Calculated properties

Q: What does MACE-MPA-0 (machine-learned potential) give for W2Ni6Mg3Zn (I4mm)?
A: The Voigt–Reuss–Hill shear modulus is 56.90 GPa, the VRH Young's modulus is 146.9 GPa, the highest zone-center phonon frequency of the computed cell is 332.6 1/cm, the ΔE$_{mix}$ vs. P4/mmm WNi$_{3}$Zn$_{2}$ and P4/mmm WNi$_{3}$Mg$_{2}$ is -4.175 meV/atom, the ν (Hill average) is 0.291 and the polycrystalline longitudinal sound velocity is 4.682 km s⁻¹.

Task: estimate the SevenNet-0 (machine-learned potential) result for Ag2CdO4 (I41/a).
Answer: Voigt–Reuss–Hill shear modulus 39.99 GPa, VRH Young's modulus 106.0 GPa, elastic stiffness coefficient c$_{11}$ 162.1 GPa, elastic stiffness coefficient c$_{12}$ 74.26 GPa, elastic stiffness coefficient c$_{13}$ 69.43 GPa and elastic stiffness coefficient c$_{33}$ 156.3 GPa

Task: estimate the PET-OMAD-S (machine-learned potential) result for HfRu$_{2}$Ge (No. 123).
Answer: Voigt–Reuss–Hill shear modulus 110.2 GPa, VRH Young's modulus 283.0 GPa, elastic stiffness coefficient c$_{11}$ 347.8 GPa, elastic stiffness coefficient c$_{12}$ 158.0 GPa, elastic stiffness coefficient c$_{13}$ 144.7 GPa and elastic stiffness coefficient c$_{33}$ 370.6 GPa

Task: estimate the PET-OMat-S (machine-learned potential) result for BeZn$_{2}$ (No. 139).
Answer: Voigt–Reuss–Hill shear modulus 13.59 GPa, VRH Young's modulus 38.69 GPa, elastic stiffness coefficient c$_{11}$ 115.2 GPa, elastic stiffness coefficient c$_{12}$ 75.77 GPa, elastic stiffness coefficient c$_{13}$ 58.90 GPa and elastic stiffness coefficient c$_{33}$ 137.9 GPa

Q: What does PET-OMAD-S (machine-learned potential) give for ZrAl$_{2}$Si (No. 139)?
A: The Voigt–Reuss–Hill shear modulus is 76.26 GPa, the VRH Young's modulus is 185.1 GPa, the elastic stiffness coefficient c$_{11}$ is 208.3 GPa, the elastic stiffness coefficient c$_{12}$ is 111.8 GPa, the elastic stiffness coefficient c$_{13}$ is 29.71 GPa and the elastic stiffness coefficient c$_{33}$ is 218.8 GPa.

Task: estimate the GGA-PBEsol result for La4Se3S (Pm-3m).
Answer: Voigt–Reuss–Hill shear modulus 37.69 GPa, VRH Young's modulus 97.79 GPa, elastic stiffness coefficient c$_{11}$ 201.2 GPa, elastic stiffness coefficient c$_{12}$ 20.06 GPa, elastic stiffness coefficient c$_{44}$ 18.99 GPa and ν (Hill average) 0.297

Q: What does MACE-MPA-0 (machine-learned potential) give for PdAuNiSn$_{2}$ (No. 156)?
A: The Voigt–Reuss–Hill shear modulus is 17.62 GPa, the VRH Young's modulus is 49.94 GPa, the elastic stiffness coefficient c$_{11}$ is 127.4 GPa, the elastic stiffness coefficient c$_{12}$ is 98.35 GPa, the elastic stiffness coefficient c$_{13}$ is 67.05 GPa and the elastic stiffness coefficient c$_{33}$ is 188.6 GPa.

Q: What does PET-OMat-S (machine-learned potential) give for In7P2As3Sb2 (R3m)?
A: The Voigt–Reuss–Hill shear modulus is 22.35 GPa, the VRH Young's modulus is 57.58 GPa, the elastic stiffness coefficient c$_{11}$ is 78.63 GPa, the elastic stiffness coefficient c$_{12}$ is 29.93 GPa, the elastic stiffness coefficient c$_{13}$ is 25.57 GPa and the elastic stiffness coefficient c$_{33}$ is 88.21 GPa.